First-principles data

Cs2MoOF5, (100) thin film, thickness ≈ 10 Å, indexed as {110} in the underlying cubic cell; SOGGA; magnetic moment: 0.11 μB per atom
(110) Sc4HfPd5 surface (P4/mmm, no. 123), 9.2 Å thin film; DFT-PBEsol; E_surf: 1.39 J/m^2